Q: What does DFT (PBEsol) give for GeMgN4Pb2 (Aem2)?
A: The density is 7.725 g/cm³, the mean distance to the nearest neighbour is 2.010 Å, the lattice constant a is 7.080 Å, the lattice constant b is 7.411 Å and the lattice constant c is 9.297 Å.